Calculated properties

LAK predicts that lead zirconium tin oxide (Pb$_2$ZrSnO$_6$) in Cm (biaxial ε$_∥$ = +1.2%, (001) plane) has a m$_e$* of 0.36 m0.

PBEsol gives calcium indium oxide (Ca$_2$In$_2$O$_5$) in Ima2 a m$_e$* of 0.33 m0.

PBE gives cesium rubidium zirconium fluoride (CsRbZrF$_6$) in P$\bar{3}$m1 (+1.5% [1$\bar{1}$00] uniaxial strain) a m$_e$* of 3.54 m0.

PBE+D3(BJ) predicts that WMoS4 in R3m (+1.5% biaxial strain in the (0001) plane) has a m$_e$* of 0.63 m0.

PBE predicts that InGa4Al3N8 in Cm (+3% uniaxial strain along [001]) has a m$_e$* of 0.19 m0.

RPBE predicts that a 2D slab of GeTe (biaxial in-plane strain ε = -3%) has a m$_e$* of 0.11 m0.

rev-vdW-DF2 gives Al$_2$B$_2$N$_3$As in Pmm2 (P = 2 GPa) a m$_e$* of 0.31 m0.

rSCAN predicts that KH2PO3S in Cm (+2% biaxial strain in the (100) plane) has a m$_e$* of 0.46 m0.

PBEsol predicts that potassium lanthanum tin oxide (KLaSn$_2$O$_6$) in P4/mmm has a m$_e$* of 0.21 m0.

WC predicts that indium scandium aluminum nitride (In$_2$ScAlN$_4$) in Cm (+1% [100] uniaxial strain) has a m$_e$* of 0.18 m0.

optB86b-vdW predicts that SnGeSi$_2$O$_8$ in Cmm2 (biaxial ε$_∥$ = -1%, (001) plane) has a m$_e$* of 0.33 m0.

PBE+D3 predicts that PbSi$_4$C$_5$ in R3m (biaxial ε$_∥$ = +1.2%, (0001) plane) has a m$_e$* of 0.30 m0.